Computed values

## CH₃CCHC(CH₃)O* → CH₃C(O)CHCCH₂* + H* step on a η2-CuAl(001) slab with Al/Cu termination, Miller indices referred to axes b < c < a
r2SCAN+rVV10//rev-vdW-DF2 results
remark: not checked against measurements
reaction energy relative to isolated adsorbed species, without coadsorbate interactions: 0.18 eV

## the reaction NH3* → NH2* + H* on Al/Cu-terminated θ-CuAl2(101)
rev-vdW-DF2 results
remark: not checked against measurements
reaction energy relative to isolated adsorbed species, without coadsorbate interactions: -0.33 eV